DFT results

clean Ru(0001), O atom (in OS; bonded to S, and to Ru of the surface) of reacted SOCl2 (split into OS (on Ru) and 2 × Cl (on Ru)), coverage 0.99 per nm² / RPBE ΔSCF on r2SCAN+rVV10 geometries (remark: not checked against measurements; other products may be lower) / core-level O 1s binding-energy shift (relative to O bonded to S in gaseous SOCl2, after adding the adsorbate-free surface's work function): -4.31 eV
non-crystalline Al<sub>2</sub>O<sub>3</sub> layer over a non-crystalline InGaZn<sub>4</sub>O<sub>7</sub> underlayer, O atom (bonded to 3 Al at 1.81 to 2.02 Å; 4.3 Å from the defect's centre; 5.2 Å into the amorphous Al2O3 from the interface) at an O vacancy (charge +2; 5.1 Å into the amorphous Al2O3 from the interface) in a stack / HSE06 ΔSCF (remark: atoms' shifts narrowly missed their lab check; one small model of the interface; includes a wider rearrangement of the stack) / core-level O 1s binding-energy shift (relative to the same atom without the defect): 0.76 eV
amorphous In-Ga-Zn oxide (In:Ga:Zn = 3:1:2), O atom (of a hydroxyl; neighbours In at 2.29 Å (which has 6 O), In at 2.32 Å (5 O), In at 2.37 Å (4 O); H at 0.977 Å; 0.98 Å from the defect) at interstitial H (charge -1; as a hydroxyl; nearest metals In at 2.7 Å, In at 2.8 Å, In at 2.8 Å, Ga at 2.9 Å and Zn at 3.3 Å) / LAK ΔSCF on r2SCAN geometries (remark: a learned potential made the glass; it may ionize in a larger cell; metals trap two of the electrons, and in HSE06 such forms are almost never as stable as charge +1; without the cell's charged background, about 0.2 eV higher per unit of positive charge) / core-level O 1s binding-energy shift (relative to its element's mean in the defect-free film): 1.63 eV
amorphous oxide of In and Ga in the atomic ratio 1:5, O atom (neighbours Ga at 1.84 Å (which has 4 O), Ga at 1.93 Å (6 O), Ga at 1.93 Å (5 O); 3.26 Å from the defect) at an O vacancy (charge 0; the missing O was bonded to 1 In and 3 Ga; nearest metals Ga at 1.3 Å, In at 2.2 Å, Ga at 2.4 Å, Ga at 3.0 Å and In at 3.5 Å) / LAK ΔSCF on r2SCAN geometries (remark: not checked against measurements; a learned potential made the glass) / core-level O 1s binding-energy shift (relative to its element's mean in the defect-free film): 0.17 eV
Ru(0001)/a-SiO<sub>2</sub>/Ru(0001) stack with 1.1 extra O atoms per nm², O atom (bonded to 2 Si at 1.61 to 1.62 Å with an angle of 146°; 2.5 Å from the defect's centre; 3.5 Å into the amorphous SiO2 from the electrode's outer plane) at F on O's site (2.4 Å into the amorphous SiO2 from the electrode's outer plane) in a stack / PBEsol ΔSCF on r2SCAN geometries (remark: atoms' shifts narrowly missed their lab check; one small model of the interface) / core-level O 1s binding-energy shift (relative to the same atom without the defect): 0.60 eV / initial-state part of the O 1s shift (relative to the same atom without the defect): 0.46 eV / final-state (screening) part of the O 1s shift (relative to the same atom without the defect): 0.14 eV
amorphous In-Ga-Zn oxide (In:Ga:Zn = 5:1:3), hydroxyl's O at an O vacancy holding two H (charge +2) / LAK ΔSCF on r2SCAN geometries (remark: a learned potential made the glass; without the cell's charged background, about 0.2 eV higher per unit of positive charge; some sites include a lasting rearrangement of the glass) / core-level O 1s binding-energy shift (relative to its element's mean in the defect-free film, mean over 4 sites): 1.57 eV / core-level O 1s binding-energy shift (relative to its element's mean in the defect-free film, lowest of 4 sites): 1.10 eV / core-level O 1s binding-energy shift (relative to its element's mean in the defect-free film, highest of 4 sites): 1.81 eV
reduced-density amorphous InGaZnO<sub>4</sub> (ρ = 5.53 g cm⁻³), O atom (neighbours Ga at 1.81 Å (which has 4 O), Zn at 1.88 Å (4 O), Zn at 1.95 Å (4 O)), defect-free, quenched sample 6 / HSE06 ΔSCF on r2SCAN geometries (remark: not checked against measurements; a learned potential made the glass) / core-level O 1s binding-energy shift (relative to its element's mean in the defect-free film): -0.41 eV
monoclinic HfO2 (P21/c), interstitial Hf, charge 0, atom: O with 4 Hf at 2.08 to 2.30 Å, 3.2 Å from the defect / r2SCAN ΔSCF (remark: such values missed their lab check) / core-level O 1s binding-energy shift (relative to the same site in the perfect crystal): -0.41 eV / core-level O 1s binding-energy shift (relative to the mean over O's sites in the perfect crystal): -0.17 eV / initial-state part of the O 1s shift (relative to the same site in the perfect crystal): -0.20 eV / final-state (screening) part of the O 1s shift (relative to the same site in the perfect crystal): -0.21 eV
clean W(110), O atom (in C5MoO5; bonded to C, and to W of the surface; one of 2 alike) of reacted Mo(CO)6 (split into C5MoO5 (on W) and CO (on W)), coverage 0.88 per nm² / PBEsol ΔSCF on r2SCAN+rVV10 geometries (remark: not checked against measurements; other products may be lower) / core-level O 1s binding-energy shift (relative to O bonded to C in gaseous hexacarbonylmolybdenum, after adding the adsorbate-free surface's work function): -4.07 eV
amorphous In-Ga oxide (In:Ga = 1:1), O atom (of a hydroxyl; neighbours In at 2.23 Å (which has 5 O), In at 2.27 Å (6 O), In at 2.43 Å (6 O); H at 0.980 Å; 0.98 Å from the defect) at an O vacancy holding two H (charge +2; as one H on metal and a hydroxyl; the missing O was bonded to 2 In and 1 Ga; nearest metals Ga at 1.9 Å, In at 2.3 Å, In at 2.3 Å, Ga at 3.6 Å and In at 3.7 Å) / HSE06 ΔSCF on r2SCAN geometries (remark: a learned potential made the glass; without the cell's charged background, about 0.2 eV higher per unit of positive charge) / core-level O 1s binding-energy shift (relative to its element's mean in the defect-free film): 1.48 eV
amorphous oxide of In and Ga in the atomic ratio 1:2, O atom (neighbours Ga at 1.80 Å (which has 4 O), Ga at 1.83 Å (4 O), In at 2.22 Å (4 O); 3.0 Å from the defect) at an O vacancy (charge 0; the missing O was bonded to 1 In and 3 Ga; nearest metals In at 1.8 Å, Ga at 1.9 Å, Ga at 2.3 Å, Ga at 2.3 Å and Ga at 3.2 Å) / r2SCAN ΔSCF (remark: not checked against measurements; a learned potential made the glass) / core-level O 1s binding-energy shift (relative to its element's mean in the defect-free film): 0.00 eV
HfO<sub>2</sub> (monoclinic, (001) orientation) on SiO<sub>2</sub> (amorphous), O atom (bonded to 1 Si at 1.61 Å and 2 Hf at 2.26 to 2.29 Å; 4.7 Å from the defect's centre; 0.2 Å into the monoclinic HfO2 from the interface) at an O vacancy with 2 La in place of 2 Hf beside it (charge 0; 0.9 Å into the monoclinic HfO2 from the interface) in a stack / r2SCAN ΔSCF on HSE06 geometries (remark: atoms' shifts narrowly missed their lab check; one small model of the interface; includes a wider rearrangement of the stack) / core-level O 1s binding-energy shift (relative to the mean line inside the monoclinic HfO2 without the defect): 0.64 eV
corundum (Al<sub>2</sub>O<sub>3</sub>), Al<sub>i</sub>, charge +3, atom: O with 5 Al at 1.85 to 2.15 Å, 1.9 Å from the defect / HSE06 ΔSCF on r2SCAN geometries (remark: such values missed their lab check) / core-level O 1s binding-energy shift (relative to the perfect crystal): 1.94 eV
Si(001) channel with Al-doped HfO<sub>2</sub>/SiO<sub>2</sub> as gate dielectric, O atom (bonded to 1 Si at 1.60 Å and 1 Al at 1.80 Å with an angle of 141°; 0.7 Å into the amorphous HfO2 from the SiO2/HfO2 interface nearest the channel's upper face) in a stack / HSE06 ΔSCF (remark: atoms' shifts narrowly missed their lab check; one small model of the interface; includes this model's interface dipole) / core-level O 1s binding-energy shift (relative to the mean line inside the amorphous SiO2 on the channel's upper face): -0.52 eV
pristine RuAl (110) facet, O atom (bonded to N) of intact adsorbed NO, coverage 1.00 per nm² / r2SCAN ΔSCF on r2SCAN+rVV10 geometries (remark: not checked against measurements; at best metastable, as a reacted form is lower) / core-level O 1s binding-energy shift (relative to O bonded to 2 H in gaseous H2O, after adding the adsorbate-free surface's work function): -2.94 eV / initial-state part of the O 1s shift (relative to O bonded to 2 H in gaseous H2O, after adding the adsorbate-free surface's work function): 2.90 eV / final-state (screening) part of the O 1s shift (relative to O bonded to 2 H in gaseous H2O, after adding the adsorbate-free surface's work function): -5.84 eV
SiO<sub>2</sub> (amorphous, 4.1 surface OH per nm²), O atom (in C3H9OSi; bonded to C and Si; accepting an H bond from O) of the adsorbed product of the step O-H* + SiMe3(OMe) → O-SiMe2(OMe)* + CH4, coverage 0.69 per nm² / r2SCAN ΔSCF on r2SCAN+rVV10 geometries (remark: not checked against measurements; one small patch, and a learned potential made the glass; the surface is metastable, as it has a lower form; the product may have lower forms) / core-level O 1s binding-energy shift (relative to O bonded to C and Si in gaseous SiMe3(OMe)): 0.68 eV / initial-state part of the O 1s shift (relative to O bonded to C and Si in gaseous SiMe3(OMe)): 1.45 eV / final-state (screening) part of the O 1s shift (relative to O bonded to C and Si in gaseous SiMe3(OMe)): -0.77 eV
amorphous In-Ga-Zn oxide (In:Ga:Zn = 4:1:1), O atom (neighbours In at 2.14 Å (which has 5 O), In at 2.18 Å (5 O), In at 2.22 Å (4 O), In at 2.23 Å (5 O); 2.48 Å from the defect) at an O vacancy (charge 0; the missing O was bonded to 3 In; nearest metals In at 1.5 Å, In at 1.9 Å, In at 2.9 Å, In at 3.5 Å and In at 3.7 Å) / r2SCAN ΔSCF (remark: not checked against measurements; a learned potential made the glass; the structure isn't a minimum in HSE06) / core-level O 1s binding-energy shift (relative to its element's mean in the defect-free film): 0.09 eV
amorphous In-Ga-Zn oxide (In:Ga:Zn = 1:2:1), O atom (neighbours Zn at 1.93 Å (which has 4 O), In at 2.04 Å (5 O), In at 2.20 Å (6 O)), defect-free, quenched sample 1 / LAK ΔSCF on r2SCAN geometries (remark: not checked against measurements; a learned potential made the glass) / core-level O 1s binding-energy shift (relative to its element's mean in the defect-free film): -0.54 eV
hydroxyl-covered anatase TiO<sub>2</sub>(001) with a terminal OH density of 4.7 × 10¹⁴ cm⁻², O atom (in C4H13N2OTi; bonded to H and Ti; accepting an H bond from O) of the adsorbed product of the step O-Ti(NMe2)3* + H2O → O-Ti(NMe2)2(OH)* + HNMe2 (earlier: Ti(NMe2)4 binds at O-H and loses NMe2 as HNMe2), coverage 0.78 per nm² / HSE06 ΔSCF on r2SCAN+rVV10 geometries (remark: not checked against measurements; the real surface's full reconstruction is left out; the product may have lower forms) / core-level O 1s binding-energy shift (relative to O bonded to 2 H in gaseous H2O): -3.01 eV
amorphous Ga-Zn oxide (Ga:Zn = 5:1), O atom (neighbours Ga at 1.85 Å (which has 5 O), Ga at 1.89 Å (5 O), Ga at 1.89 Å (5 O); 3.82 Å from the defect) at an O vacancy holding one H (charge -1; as H on metal; the missing O was bonded to 2 Ga and 1 Zn; nearest metals Ga at 1.2 Å, Ga at 1.8 Å, Zn at 2.5 Å, Ga at 3.3 Å and Ga at 3.3 Å) / LAK ΔSCF on r2SCAN geometries (remark: not checked against measurements; a learned potential made the glass; metals trap two of the electrons, and in HSE06 such forms are almost never as stable as charge +1; without the cell's charged background, about 0.2 eV higher per unit of positive charge) / core-level O 1s binding-energy shift (relative to its element's mean in the defect-free film): -0.23 eV
wurtzite ZnO, (N<sub>O</sub>–Al<sub>Zn</sub>) defect complex, charge 0, atom: O with 1 Al at 1.81 Å and 3 Zn at 2.01 to 2.05 Å, 1.8 Å from the defect / HSE06 ΔSCF on r2SCAN geometries (remark: such values missed their lab check) / core-level O 1s binding-energy shift (relative to the perfect crystal): 0.55 eV
amorphous oxide of Ga and Zn in the atomic ratio 1:1, O atom (neighbours Ga at 1.84 Å (which has 4 O), Ga at 1.86 Å (4 O), Zn at 2.02 Å (4 O)), defect-free, quenched sample 2 / r2SCAN ΔSCF (remark: not checked against measurements; a learned potential made the glass) / core-level O 1s binding-energy shift (relative to its element's mean in the defect-free film): 0.22 eV
monoclinic ZrO2 (P21/c), Mg on Zr's site, charge 0, atom: O with 1 O at 1.49 Å, 1 Mg at 2.06 Å and 1 Zr at 2.22 Å, 2.1 Å from the defect / HSE06 ΔSCF on r2SCAN geometries (remark: such values missed their lab check) / core-level O 1s binding-energy shift (relative to the same site in the perfect crystal): 2.30 eV / core-level O 1s binding-energy shift (relative to the mean over O's sites in the perfect crystal): 2.05 eV
metal-insulator-metal stack (monoclinic HfO<sub>2</sub>(001), Ti<sub>3</sub>AlC(001) electrodes), O atom (bonded to 1 Al at 1.90 Å, 2 Hf at 2.05 to 2.17 Å and 1 Ti at 2.33 Å; 1.6 Å into the monoclinic HfO2(001) from the electrode's outer plane) in a stack / LAK ΔSCF on r2SCAN geometries (remark: atoms' shifts narrowly missed their lab check; one small model of the interface; the stack's own moments are left out; the shift's zero is unsure by a few tenths of an eV) / core-level O 1s binding-energy shift (relative to the mean line 3 to 5.5 Å from the metal in the monoclinic HfO2(001)): -0.22 eV
amorphous In2O3, O atom (of a hydroxyl; neighbours In at 2.25 Å (which has 5 O), In at 2.30 Å (6 O), In at 2.35 Å (6 O); H at 0.996 Å; 1.0 Å from the defect) at interstitial H (charge +1; as a hydroxyl; nearest metals In at 2.6 Å, In at 2.6 Å, In at 2.9 Å, In at 3.0 Å and In at 3.2 Å) / r2SCAN ΔSCF (remark: a learned potential made the glass; without the cell's charged background, about 0.2 eV higher per unit of positive charge) / core-level O 1s binding-energy shift (relative to its element's mean in the defect-free film): 1.46 eV
SiO2 on Si(001), O atom (bonded to 2 Si at 1.63 Å with an angle of 128°; 3.2 Å from the defect's centre; 2.1 Å into the amorphous SiO2 from the interface) at an O dangling bond (backed by one Si) with Cl in place of the O (charge 0; 4.0 Å into the amorphous SiO2 from the interface) in a stack / r2SCAN ΔSCF on HSE06 geometries (remark: atoms' shifts narrowly missed their lab check; one small model of the interface) / core-level O 1s binding-energy shift (relative to the mean line inside the amorphous SiO2 without the defect): -0.57 eV
periclase (MgO), C<sub>O</sub>, charge -2, atom: O with 6 Mg at 2.02 to 2.19 Å, 3.1 Å from the defect / r2SCAN ΔSCF (remark: such values missed their lab check) / core-level O 1s binding-energy shift (relative to the perfect crystal): -1.15 eV / initial-state part of the O 1s shift (relative to the perfect crystal): -1.07 eV / final-state (screening) part of the O 1s shift (relative to the perfect crystal): -0.08 eV
pristine p(2×2)-reconstructed Si(100) with buckled dimers, O atom (in CHO2; bonded to C, and to Si of the surface) of reacted HCOOH (split into CHO2 (on Si) and H (on Si)), coverage 0.85 per nm² / r2SCAN ΔSCF on r2SCAN+rVV10 geometries (remark: not checked against measurements; other products may be lower) / core-level O 1s binding-energy shift (relative to O bonded to C in gaseous HCOOH): -1.16 eV / initial-state part of the O 1s shift (relative to O bonded to C in gaseous HCOOH): 1.49 eV / final-state (screening) part of the O 1s shift (relative to O bonded to C in gaseous HCOOH): -2.65 eV
non-crystalline Al<sub>2</sub>O<sub>3</sub> layer over a non-crystalline InGaZnO<sub>4</sub> underlayer, O atom (bonded to 1 C at 1.39 Å, 1 Al at 1.99 Å and 1 Ga at 2.18 Å; bonded to the added C; 0.2 Å into the amorphous InGaZnO4 from the interface) at C on O's site with added H (charge +3; 0.3 Å into the amorphous InGaZnO4 from the interface) in a stack / r2SCAN ΔSCF on HSE06 geometries (remark: atoms' shifts narrowly missed their lab check; one small model of the interface; includes a wider rearrangement of the stack; atoms move off their sites; a lower structure may be missing) / core-level O 1s binding-energy shift (relative to the mean line inside the amorphous InGaZnO4 without the defect): 1.42 eV
metal-insulator-metal stack (monoclinic HfO<sub>2</sub>(001), TaN(001) electrodes), O atom (bonded to 4 Hf at 2.16 to 2.30 Å; 4.6 Å into the monoclinic HfO2(001) from the electrode's outer plane) in a stack / PBEsol ΔSCF on r2SCAN geometries (remark: atoms' shifts narrowly missed their lab check; one small model of the interface; the stack has a lower, rebuilt form; the shift's zero is unsure by a few tenths of an eV) / core-level O 1s binding-energy shift (relative to the mean line 3 to 5.5 Å from the metal in the monoclinic HfO2(001)): -0.05 eV / initial-state part of the O 1s shift (relative to the mean line 3 to 5.5 Å from the metal in the monoclinic HfO2(001)): 0.05 eV / final-state (screening) part of the O 1s shift (relative to the mean line 3 to 5.5 Å from the metal in the monoclinic HfO2(001)): -0.10 eV
amorphous indium gallium zinc oxide with an atomic ratio of In:Ga:Zn = 1:3:6, O atom (neighbours Zn at 1.86 Å (which has 3 O), Ga at 1.89 Å (4 O), Zn at 1.95 Å (3 O), Zn at 2.17 Å (3 O); 2.7 Å from the defect) at an O vacancy (charge 0; the missing O was bonded to 1 Ga and 2 Zn; nearest metals Zn at 1.6 Å, Ga at 1.6 Å, Zn at 2.2 Å, Zn at 2.6 Å and Ga at 3.3 Å) / LAK ΔSCF on r2SCAN geometries (remark: not checked against measurements; a learned potential made the glass) / core-level O 1s binding-energy shift (relative to its element's mean in the defect-free film): 0.52 eV
stack of HfO<sub>2</sub> (monoclinic, (010) orientation) between TiN(001) electrodes with its oxygen content raised by 3.7 atoms/nm², O atom (bonded to 1 Ti at 1.93 Å and 2 Hf at 2.13 to 2.25 Å; 3.1 Å from the defect's centre; 2.1 Å into the monoclinic HfO2(010) from the electrode's outer plane) at O on N's site (in the electrode's outer plane) in a stack / r2SCAN ΔSCF (remark: atoms' shifts narrowly missed their lab check; one small model of the interface; the shift's zero is unsure by a few tenths of an eV) / core-level O 1s binding-energy shift (relative to the mean line 3 to 5.5 Å from the metal in the monoclinic HfO2(010) without the defect): -0.51 eV